DFT results

According to vdW-DF3-opt2, Cs2K2H3Br (space group Pmmm, orthorhombic) has a volume of 32.2 Å³ per atom.
According to GW (G0W0@r²SCAN), Zr2SnGeO8 (space group Cmmm, orthorhombic) has a computed smallest valence-to-conduction band gap at the same k-point of 3.554 eV.
At the r²SCAN+D3(BJ) level, PtBr3I (space group C2/m, monoclinic) shows a formation enthalpy of -0.52 eV/atom.
At the vdW-DF-cx level, NbRh (space group P4/mmm) (+1.2% shear strain between [100] and [001]) shows a density of states within about 0.2 eV of the Fermi energy of 0.823 states/eV per atom, a Fermi-surface average of vF of 6.086 10⁵ m/s, an E_strain of 0.876 meV per atom and a shear stress τ of 1.475 GPa.
According to optB88-vdW, LiZn2ScSe4 (space group I-42m, tetragonal) (remark: doubtful: it includes the strain energy of another functional's geometry) has a formation enthalpy of -1.08 eV/atom.
According to HSEsol, InAl3P3Bi (space group P3m1, trigonal) has a computed bandgap energy of 0.33 eV.
According to PET-MAD-S 1.6+D3(BJ) (machine-learned potential), Sr4S3Se (space group Pm-3m) (remark: without LO-TO splitting) has a highest Γ-point phonon frequency of 206 cm-1.
At the MACE-MPA-0 (machine-learned potential) level, TiNb2TaC3 (space group R3m, rhombohedral) (remark: doubtful: the cell is unstable against strain in DFT) shows a polycrystalline shear modulus in the Voigt-Reuss-Hill approximation of 43.77 GPa, a Young's modulus (Voigt–Reuss–Hill average) of 123.7 GPa, an elastic stiffness coefficient c11 of 453.7 GPa, an elastic stiffness coefficient c12 of 173.0 GPa, an elastic stiffness coefficient c13 of 149.6 GPa and an elastic stiffness coefficient c33 of 315.8 GPa.